Simulation summary

| crystal | symmetry | case | method | result |
|---|---|---|---|---|
| MnRh₃Ga₂ | P3̄m1 | spins parallel | rev-vdW-DF2 | largest spin moment on one atom 3.568 μB |
| SrSnN₂O₈ | C2/m | - | r²SCAN-L | calculated band gap 3.12 eV |
| Pd₄NiAgSn₂ | P4/nmm | on the lattice of Pd4AgAuSn2 | DFT-PBEsol | reflectance at 589 nm 52.10 %; refractive index at 589 nm 1.790; extinction coefficient at 589 nm 2.676; refractive index at 193 nm 1.551; extinction coefficient at 193 nm 1.891 |
| BCl₃ (trichloroborane) | P6₃/m | at 8 GPa | PET-OMat-S+D3(BJ) (machine-learned potential) | shear modulus (Hill average) 20.29 GPa; Young's modulus (Hill average) 53.13 GPa; elastic constant C11 91.93 GPa; elastic constant C12 27.68 GPa; elastic constant C13 26.78 GPa; elastic constant C33 74.12 GPa |